1. reaction Mo(C6H6)2* → Mo(cyclo[CCHCHCHCHCH])(C6H6)* + H* on Si-terminated tetragonal MoSi2(112) precovered with 3.6 N(CH3)2 per nm², simulation cell of 1.65 nm² in the surface plane: harmonic transition-state theory on RPBE//rev-vdW-DF2 (remark: the surface itself rearranges; may be too fast, as any rise to the separated fragments isn't counted) log10(sr) at 300 °C, with sr the reactive sticking coefficient without blocking by the layer -35.2
2. β-Si3N4(10-10) surface with 4.5 NH2 and 4.5 NH groups per nm², C atom (in C5H7O2, which has no bond to the surface; bonded to 3 H and C; one of 2 alike) of reacted acetylacetone (enol) (split into C5H7O2 (with no bond to the surface) and H (on N)), surface coverage 0.76 nm⁻²: PBEsol ΔSCF on r2SCAN+rVV10 geometries (remark: not checked against measurements; other products may be lower) C 1s binding energy shift referenced to gas-phase 2,4-pentanedione (C bonded to 3 H and C), mean over 2 such atoms -1.83 eV
3. hydroxyl-covered monoclinic HfO2(001) with a bridging OH density of 7.6 × 10¹⁴ cm⁻², F atom (bonded to B, and to Hf of the surface) of intact adsorbed BF3, surface coverage 0.95 nm⁻²: PBEsol ΔSCF on r2SCAN+rVV10 geometries (remark: its lab check passed, but had no case like this) F 1s core ionization energy (relative to the vacuum level of the surface with no adsorbate, calibrated using one experimental peak) 691.29 eV
4. amorphous In-Ga-Zn-O (In:Ga:Zn = 1:2:1), In atom (with a share of the trapped electrons; neighbours O at 2.12 and 2.40 Å; nearest metal Zn at 3.06 Å; 2.96 Å from the defect) at interstitial H (charge -1; as a hydroxyl; nearest metals Ga at 2.4 Å, Zn at 2.6 Å, In at 3.0 Å, Ga at 3.1 Å and Ga at 3.5 Å): LAK on r2SCAN geometries (remark: such values missed their lab check, which had only other elements; a learned potential made the glass; it may ionize in a larger cell; metals trap two of the electrons, and in HSE06 such forms are almost never as stable as charge +1) ¹¹⁵In quadrupolar coupling constant C_Q -397 MHz, electric field gradient asymmetry parameter 0.54
5. fluorinated monoclinic ZrO2(-111), with 18.0 F per nm², reaction Zr(acac)2* + 2 F* → Zr vacancy + ZrF2(acac)2(g) at a top Zr atom (originally bonded to 6 F; already out on the surface, 6.4 Å from its lattice site), in a rebuilt form of the surface, 1.33 nm² cell: r2SCAN+rVV10 (remark: not checked against measurements; the last uptake includes an O atom's return to its site; the surface has many rebuilt forms, and lower ones may exist; the surface is metastable, as it has a lower form) desorption energy of the etching product 3.75 eV
6. gas-phase dissociative electron attachment e⁻ + SeH(OSiMe3) → Se(OSiMe3) + H⁻: B2GP-PLYP-D3(BJ)//ωB97X-D3(BJ) (remark: not checked against measurements) reaction threshold energy from thermochemistry at 0 K 2.35 eV
7. amorphous In-Ga-Zn-O (In:Ga:Zn = 1:1:4), O atom (of a hydroxyl; neighbours Zn at 1.99 Å (which has 4 O), Ga at 2.01 Å (4 O), Zn at 2.25 Å (4 O); H at 0.992 Å; 0.99 Å from the defect) at interstitial H (charge +1; as a hydroxyl; nearest metals Zn at 2.4 Å, Ga at 2.4 Å, Zn at 2.6 Å, In at 2.7 Å and Ga at 3.3 Å): LAK ΔSCF on r2SCAN geometries (remark: a learned potential made the glass; includes a lasting rearrangement of the glass; without the cell's charged background, about 0.2 eV higher per unit of positive charge) ΔBE(O 1s) relative to the O mean in the defect-free film 1.73 eV
8. H2O2/HF oxidation of the Ge-Ge bond in GeH(GeH3)(OH)-GeH3, a cluster model of germanium, in water, stepwise oxidation by 1 molar preassociated etchant with 3 added explicit waters: ωB97M-V/SMD//B3LYP-D4 (remark: this method missed its lab check; no saddle was found, so a constrained structure stands in for it) ΔEel(separated reactants → TS1, Ge–O formation + H transfer) 8.7 kJ mol⁻¹
9. antipolar o-ZrO2 (Pbca) with 3.12% anion-site N doping compensated by V_O on 1.56% of O sites, in its most stable orientation for a coherent match to the (001) plane of the polar polymorph under +2% biaxial strain, Zr32O61N2 supercell: DFT-PBEsol (remark: not checked against measurements) relative energy with respect to the ferroelectric Pca2_1 film -19.1 meV per formula unit
10. reaction (CH3)2NNH2* → N(CH3)2* + NH2* on Ru(0001) precovered with 1.3 cod per nm², 1.59 nm² cell, cod: 1,5-cyclooctadiene: optB88-vdW//rev-vdW-DF2 (remark: the same calculation in rev-vdW-DF2 missed its lab check on clean surfaces' barriers) forward activation barrier from the adsorbed reactant 0.23 eV
11. the reaction ZrCl4* + AlCl3* → AlCl4* + ZrCl3* on Al-terminated D023-ZrAl3(110): harmonic transition-state theory on rev-vdW-DF2 (remark: this method missed its lab check on barriers; a much lower path may exist; further bonds break past the saddle) log10 of the forward rate constant in s⁻¹ at 200 °C, per site at unit coverages -7.2, log10 of the forward rate constant in s⁻¹ at 300 °C, per site at unit coverages -3.8, log10 of the forward rate constant in s⁻¹ at 400 °C, per site at unit coverages -1.4, log10 of the reverse rate constant in s⁻¹ at 300 °C, per site at unit coverages 3.6
12. rock salt Al0.67Sc0.33N with Zn on 2.08% of the cation sites and Hf on 2.08% of the cation sites, stress-free, one quasi-random Al30Sc16HfZnN48 cell: HSE06 on r2SCAN+rVV10 geometries (remark: the same calculation in r2SCAN+rVV10 missed its lab check) energy difference from the wurtzite phase, E − E_wurtzite 114.8 meV per formula unit
13. rutile TiO2 [P42/mnm], Mn on Ti's site, net spin 4 μB at charge -1 and 5 μB at charge -2: DFT-r2SCAN (remark: depends on the cell's size) total mass-weighted distortion ΔQ (-1/-2) 1.82 amu^½ Å, max. atomic displacement, -1/-2 0.14 Å
14. clean α-Al2O3(0001), O atom (bonded to C, and to Al of the surface) of intact adsorbed COS, surface coverage 0.73 nm⁻²: r2SCAN ΔSCF on r2SCAN+rVV10 geometries (remark: its lab check passed, but had no case like this) O 1s core ionization energy (relative to the vacuum level of the surface with no adsorbate, calibrated using one experimental peak) 537.95 eV, O 1s CLS relative to the substrate component 2.61 eV, initial-state contribution to the substrate-referenced oxygen 1s binding-energy shift 2.25 eV, final-state contribution to the O 1s core-level shift relative to the substrate peak 0.36 eV
15. monoclinic IGZO [P2/m], Al_Ga–V_Zn complex, no cation disorder, net spin moment per supercell 1 μB in charge state +1 and 0 μB in charge state 0: DD-r2SCAN (remark: one charge is never the lowest (negative U)) ε(+/0) − Ev 1.87 eV, Ec − ε(+/0) 2.21 eV
16. unmodified iridium (111), ordered monolayer of the thiol C2H6S (R-SH → RS* + ½ H2, R = ethyl), 5.24 molecules/nm², 1 per cell: optB88-vdW on rev-vdW-DF2 geometries (remark: not checked against measurements; noisy by about 0.05 eV) Φ_bare 5.77 eV
17. hydrolytic splitting of the B(OH)2-OSi(OH)3 cluster (borosilicate glass model) at its B-O linkage by H3O⁺ in acidic aqueous solution, 2 additional explicit water molecules, 1 M etchant, associative mechanism: LC-ωPBE-D3(BJ)/SMD//B3LYP-D4 (remark: this method missed its lab check; probably too high, as the hydronium must stay beside the bond) maximum Gibbs energy rise from the reactants or any minimum to a later transition state at 25 °C 63.3 kJ mol⁻¹, log₁₀(k_TST/s⁻¹) per bond (25 °C, [etchant] = 1 M) 1.7
18. polar Pca2_1 Hf0.5Zr0.5O2(111) slab between the (0001) faces of two ruthenium electrodes shorted together, 6 cation planes thick, ordered alloy, hcp Ru strained to fit the film, abrupt single-domain model, polarization counted from cubic fluorite, with Sn in place of all the outermost cations at its top interface, polarized toward the top interface: PBEsol with a finer k-mesh on r2SCAN+rVV10 geometries (remark: the same calculation in HSE06 missed its lab check) electron barrier height for polarization directed away from the interface 1.58 eV, electron barrier Φe at the interface with positive bound polarization charge 1.89 eV, depth of the valence-band maximum below the electrode Fermi level (P away from the interface) 2.47 eV, hole SBH at the interface on the head side of the polarization vector 2.16 eV
19. gallium(III) nitride, In_Ga–Mn_Ga complex, charge 0, spin 2, about Cs symmetry, nucleus: In with 4 N at 2.10 to 2.14 Å, part of the defect, 3.18 Å from the atom with the most spin: DFT-HSE06 e²Qq/h of ¹¹⁵In -51.9 MHz, asymmetry parameter η 0.89, N↑ − N↓ in the atom's Voronoi cell 0.003 electrons, s-orbital spin population in the atom's PAW sphere 0.003 electrons, p-orbital spin population in the atom's PAW sphere 0.002 electrons
20. beta-Ga2O3 [C2/m], Zr on Ga's site next to a vacancy of O, on the Ga site with 6 O neighbours at a mean 2.00 Å and the O site with 3 Ga neighbours at a mean 1.87 Å, net spin 1 μB at charge +2 and 0 μB at charge +1, in a metastable form at charge +2: DFT-HSE06 (remark: one charge is never the lowest (negative U); the pair isn't bound at some charges; such energies were too low in their lab check) vertical photoluminescence energy for electron capture at charge +2 1.22 eV, Franck-Condon photoionization energy for electron release from charge +1 3.96 eV
21. MoO2I(ads) → MoOI(ads) + O(ads) on the Mo(111) surface: rev-vdW-DF2 TS Mo···O distance (bond cleavage) 3.48 Å, TS imaginary mode frequency with a frozen slab (absolute value) 46 cm⁻¹, net adsorbate charge at the transition state from Bader analysis -1.89 e, ZPE(TS) − ZPE(reactant state) -0.02 eV
22. Tm-substituted Pbca Hf0.5Zr0.5O2 (antipolar orthorhombic), Tm/(all cations) = 6.25%, compensating O vacancy site fraction = 1.56%, fully relaxed, single Hf15Zr15Tm2O63 SQS: r2SCAN+rVV10 V per cation 33.58 Å³
23. SiI3CH3(ads) → SiI2CH3(ads) + I(ads) on HfSi(210) (Si termination, b < c < a setting): RPBE//rev-vdW-DF2 (remark: an adsorbate has partly split; it probably has a faster way to split; no saddle was found on the path; the top lies below the separated reactants or products) maximum energy along the proposed reaction path, relative to the adsorbed reactant -0.20 eV
24. As-for-Si substitution at the CSL interface of tetragonal MoSi2(110) and WC-type TaN(0001) (N-terminated), 0.71 nm² of interface per solute atom, surface cell ratio 4:9, relative rotation 0.1°, residual TaN strain 2.8% / 2.5%: DFT-PBEsol (remark: the same calculation in r2SCAN missed its lab check; an idealized interface, with no sites tried inside the TaN; the fracture surfaces are metastable) Δ(2γ_int) per solute atom in the Rice-Wang model, solute on the MoSi2 fracture surface (negative = embrittling) -1.17 eV